Simulation summary

PBEsol run on polar orthorhombic (Pca21) Hf0.5Zr0.5O2 with Y on 6.25% of the cation sites and compensating vacancies on 1.56% of the O sites, (001) film at +1% biaxial strain, one quasi-random Hf15Zr15Y2O63 cell, single domain, axis 1 the long one and 3 along the polarization as counted from fluorite (remark: not checked against measurements) finished: elastic constant C44 = 79 GPa, elastic constant C55 = 71 GPa, elastic constant C66 = 103 GPa
HSE06 run on polar orthorhombic (Pca21) ZrO2 with In on 3.12% of the cation sites and Nb on 3.12% of the cation sites, mechanically free, single Zr30InNbO64 SQS, monodomain, long axis as 1, polarization as 3, sign of P taken from the fluorite reference (remark: not checked against measurements) finished: elastic constant C44 = 88 GPa, elastic constant C55 = 79 GPa, elastic constant C66 = 118 GPa
r2SCAN+rVV10 run on Er-doped polar orthorhombic ZrO2 (Pca2₁) with Er on 6.25% of cation sites and charge-compensating vacancies on 1.56% of O sites, (001) film, 0% biaxial strain, Zr30Er2O63 SQS cell, single domain, axis 1 = long axis, axis 3 ∥ P (fluorite reference) (remark: not checked against measurements) finished: elastic constant C44 = 82 GPa, elastic constant C55 = 77 GPa, elastic constant C66 = 112 GPa
PBEsol run on polar orthorhombic (Pca21) HfO2 with Sn on 6.25% of the cation sites and uncompensated vacancies on 1.56% of the O sites, stress-free, one quasi-random Hf30Sn2O63 cell, single domain, axis 1 the long one and 3 along the polarization as counted from fluorite (remark: not checked against measurements) finished: elastic constant C44 = 86 GPa, elastic constant C55 = 83 GPa, elastic constant C66 = 120 GPa
r2SCAN run on Pca2_1 HfO2:(Y,Ce) with 12.5% Y and 6.25% Ce on the cation sublattice and 3.12% charge-compensating V_O on the O sublattice, mechanically free, single Hf26Y4Ce2O62 SQS, monodomain, long axis as 1, polarization as 3, sign of P taken from the fluorite reference (remark: not checked against measurements; the polar phase is strongly distorted) finished: elastic constant C44 = 67 GPa, elastic constant C55 = 60 GPa, elastic constant C66 = 64 GPa
r2SCAN+rVV10 run on polar orthorhombic (Pca21) ZrO2 with In on 6.25% of the cation sites and compensating vacancies on 1.56% of the O sites, (111) film at 0% biaxial strain, one quasi-random Zr30In2O63 cell, single domain, axis 1 the long one and 3 along the polarization as counted from fluorite (remark: not checked against measurements) finished: elastic constant C44 = 82 GPa, elastic constant C55 = 79 GPa, elastic constant C66 = 111 GPa
PBEsol run on Ce-doped polar orthorhombic HfO2 (Pca2₁) with Ce on 6.25% of cation sites, mechanically free, single Hf30Ce2O64 SQS, monodomain, long axis as 1, polarization as 3, sign of P taken from the fluorite reference (remark: not checked against measurements) finished: elastic constant C44 = 88 GPa, elastic constant C55 = 87 GPa, elastic constant C66 = 126 GPa
PBEsol run on polar orthorhombic (Pca21) HfO2 with Si on 6.25% of the cation sites and Ce on 6.25% of the cation sites, mechanically free, single Hf28Si2Ce2O64 SQS, monodomain, long axis as 1, polarization as 3, sign of P taken from the fluorite reference (remark: not checked against measurements) finished: elastic constant C44 = 77 GPa, elastic constant C55 = 50 GPa, elastic constant C66 = 96 GPa
PBEsol run on polar orthorhombic (Pca21) Hf0.5Zr0.5O2 with Gd on 6.25% of the cation sites and compensating vacancies on 1.56% of the O sites, (001) film at +2% biaxial strain, one quasi-random Hf15Zr15Gd2O63 cell, single domain, axis 1 the long one and 3 along the polarization as counted from fluorite (remark: not checked against measurements) finished: elastic constant C44 = 76 GPa, elastic constant C55 = 59 GPa, elastic constant C66 = 91 GPa
LDA run on polar orthorhombic (Pca21) ZrO2 with Y on 3.12% of the cation sites and V on 3.12% of the cation sites, mechanically free, single Zr30YVO64 SQS, monodomain, long axis as 1, polarization as 3, sign of P taken from the fluorite reference (remark: not checked against measurements) finished: elastic constant C44 = 80 GPa, elastic constant C55 = 82 GPa, elastic constant C66 = 117 GPa
r2SCAN run on Mg-doped polar orthorhombic ZrO2 (Pca2₁) with Mg on 3.12% of cation sites and charge-compensating vacancies on 1.56% of O sites, (001) film, -1% biaxial strain, Zr31MgO63 SQS cell, single domain, axis 1 = long axis, axis 3 ∥ P (fluorite reference) (remark: not checked against measurements) finished: elastic constant C44 = 82 GPa, elastic constant C55 = 81 GPa, elastic constant C66 = 120 GPa
PBEsol run on anion-doped polar o-HfO2 with 3.12% of the anion sites occupied by N and 1.56% of the O sites vacant as charge compensation, -2% biaxially strained single-domain (111) film, Hf32O61N2 cell, axes 1 and 3 along the long axis and the fluorite-referenced polarization, respectively (remark: not checked against measurements) finished: elastic constant C44 = 88 GPa, elastic constant C55 = 94 GPa, elastic constant C66 = 129 GPa
HSE06 run on Lu-doped polar orthorhombic ZrO2 (Pca2₁) with Lu on 6.25% of cation sites and charge-compensating vacancies on 1.56% of O sites, mechanically free, single Zr30Lu2O63 SQS, monodomain, long axis as 1, polarization as 3, sign of P taken from the fluorite reference (remark: not checked against measurements) finished: elastic constant C44 = 83 GPa, elastic constant C55 = 72 GPa, elastic constant C66 = 109 GPa
r2SCAN run on Ti-doped polar orthorhombic HfO2 (Pca2₁) with Ti on 6.25% of cation sites, (111) film, -3% biaxial strain, Hf30Ti2O64 SQS cell, single domain, axis 1 = long axis, axis 3 ∥ P (fluorite reference) (remark: not checked against measurements) finished: elastic constant C44 = 97 GPa, elastic constant C55 = 104 GPa, elastic constant C66 = 148 GPa
HSE06 run on polar orthorhombic (Pca21) ZrO2 with Se on 1.56% of the anion sites, cell and ions relaxed to zero stress, Zr32O63Se cell, single-domain state, 1 along the long axis, 3 along P measured from the fluorite phase (remark: not checked against measurements) finished: elastic constant C44 = 83 GPa, elastic constant C55 = 79 GPa, elastic constant C66 = 115 GPa
PBEsol run on polar orthorhombic (Pca21) HfO2 with Lu on 12.5% of the cation sites and Nb on 12.5% of the cation sites, stress-free, one quasi-random Hf24Lu4Nb4O64 cell, single domain, axis 1 the long one and 3 along the polarization as counted from fluorite (remark: not checked against measurements) finished: elastic constant C44 = 85 GPa, elastic constant C55 = 85 GPa, elastic constant C66 = 125 GPa
LDA run on Ce-doped polar orthorhombic ZrO2 (Pca2₁) with Ce on 18.8% of cation sites, mechanically free, single Zr26Ce6O64 SQS, monodomain, long axis as 1, polarization as 3, sign of P taken from the fluorite reference (remark: not checked against measurements) finished: elastic constant C44 = 74 GPa, elastic constant C55 = 71 GPa, elastic constant C66 = 100 GPa
LDA run on polar orthorhombic (Pca2_1) ZrO2, V on 12.5% of cation sites, compensating cation vacancies on 3.12% of cation sites, mechanically free, single Zr27V4O64 SQS, monodomain, long axis as 1, polarization as 3, sign of P taken from the fluorite reference (remark: not checked against measurements) finished: elastic constant C44 = 65 GPa, elastic constant C55 = 50 GPa, elastic constant C66 = 87 GPa
r2SCAN+rVV10 run on polar orthorhombic (Pca21) Hf0.5Zr0.5O2 with Ce on 12.5% of the cation sites, (001) film at +2% biaxial strain, one quasi-random Hf14Zr14Ce4O64 cell, single domain, axis 1 the long one and 3 along the polarization as counted from fluorite (remark: not checked against measurements) finished: elastic constant C44 = 80 GPa, elastic constant C55 = 64 GPa, elastic constant C66 = 94 GPa
PBEsol run on Mg-doped polar orthorhombic ZrO2 (Pca2₁) with Mg on 6.25% of cation sites and charge-compensating vacancies on 3.12% of O sites, (111) film, 0% biaxial strain, Zr30Mg2O62 SQS cell, single domain, axis 1 = long axis, axis 3 ∥ P (fluorite reference) (remark: not checked against measurements) finished: elastic constant C44 = 62 GPa, elastic constant C55 = 65 GPa, elastic constant C66 = 88 GPa
PBEsol run on Pca2_1 Hf0.5Zr0.5O2:(Y,Ce) with 12.5% Y and 6.25% Ce on the cation sublattice and 3.12% charge-compensating V_O on the O sublattice, mechanically free, single Hf13Zr13Y4Ce2O62 SQS, monodomain, long axis as 1, polarization as 3, sign of P taken from the fluorite reference (remark: not checked against measurements; the polar phase is strongly distorted; a more distorted form of the stress-free polar phase is lower) finished: elastic constant C44 = 66 GPa, elastic constant C55 = 58 GPa, elastic constant C66 = 77 GPa
PBEsol run on polar Pca2₁ orthorhombic HfO2, single-domain (111) epitaxial film at 0% in-plane biaxial strain, 1 ∥ long axis, 3 ∥ polarization defined relative to the fluorite phase (remark: not checked against measurements) finished: elastic constant C44 = 92 GPa, elastic constant C55 = 93 GPa, elastic constant C66 = 135 GPa
PBEsol run on cation–anion codoped Pca2₁ ZrO2 (Nb on 6.25% of cation sites, N on 3.12% of anion sites), mechanically free, single Zr30Nb2O62N2 SQS, monodomain, long axis as 1, polarization as 3, sign of P taken from the fluorite reference (remark: not checked against measurements) finished: elastic constant C44 = 81 GPa, elastic constant C55 = 83 GPa, elastic constant C66 = 118 GPa
LDA run on polar orthorhombic (Pca21) Hf0.5Zr0.5O2 with Ti on 6.25% of the cation sites, (001) film at +2% biaxial strain, one quasi-random Hf15Zr15Ti2O64 cell, single domain, axis 1 the long one and 3 along the polarization as counted from fluorite (remark: not checked against measurements) finished: elastic constant C44 = 82 GPa, elastic constant C55 = 67 GPa, elastic constant C66 = 109 GPa